Simulation summary

- Sr2CaPt7Si2 [#12], neutral platinum vacancy defect (VPt) (site 2 of 3), 36 atoms per supercell: HSEsol average DOS within approximately ±0.4 eV of the Fermi level 0.297 states/eV per atom
- Ti2V5W5 [#156], hafnium at the vanadium position (Hf_V) (next to 2 Ti, 3 V and 9 W), site fraction 1/15: r2SCAN average DOS within approximately ±0.4 eV of the Fermi level 1.136 states/eV per atom
- ordered Bi3Te3.5S0.5 [#8]: LDA average DOS within approximately ±0.4 eV of the Fermi level 0.414 states/eV per atom
- L12 TiPt3, zirconium at the platinum position (ZrPt), site fraction 1/24: r2SCAN+SOC (remark: doubtful) average DOS within approximately ±0.4 eV of the Fermi level 0.584 states/eV per atom
- GaGe2Sb [#122], neutral germanium vacancy defect (VGe), 32 atoms per supercell: HSEsol average DOS within approximately ±0.4 eV of the Fermi level 0.034 states/eV per atom
- Y2FeIr4P3 [P-4m2], Cr substituting for Fe, 1 in 4: N12 (remark: doubtful) average DOS within approximately ±0.4 eV of the Fermi level 0.429 states/eV per atom, spin polarization near E_F -5.60 %, net μ_spin per cell 5.03 μB, largest local spin magnetic moment μ_spin 2.176 μB
- Pd5CuAs [#123], aluminum at the arsenic position (AlAs), site fraction 1/4: HSE06 average DOS within approximately ±0.4 eV of the Fermi level 0.336 states/eV per atom
- W3O8 [#13], tantalum at the tungsten position (TaW) (site 1 of 2), 16.7% Ta doping: r2SCAN (remark: doubtful: the average over energy may be far from the value at the Fermi level itself, and can even change the other way) average DOS within approximately ±0.4 eV of the Fermi level 0.341 states/eV per atom
- Mg3Y3Ir2Au [#189]: r2SCAN-L average DOS within approximately ±0.4 eV of the Fermi level 0.624 states/eV per atom
- Heusler MnFe2Al, mercury at the aluminum position (HgAl), site fraction 1/8: HSEsol (remark: not the ground state) average DOS within approximately ±0.4 eV of the Fermi level 0.460 states/eV per atom, spin polarization near E_F -42.55 %, net μ_spin per cell 65.8 μB, largest local spin magnetic moment μ_spin 3.067 μB
- La2AsTe [#123], neutral antisite arsenic on the tellurium sublattice (AsTe), 32 atoms per supercell: r2SCAN average DOS within approximately ±0.4 eV of the Fermi level 0.407 states/eV per atom
- HfTiSb [#129], neutral antisite hafnium on the antimony sublattice (HfSb), 24 atoms per supercell: LDA average DOS within approximately ±0.4 eV of the Fermi level 0.838 states/eV per atom